[r2SCAN] orthorhombic zirconium ruthenium boride ZrRuB4 in Pbam: mean interband ε2 from 800 to 2500 nm = 35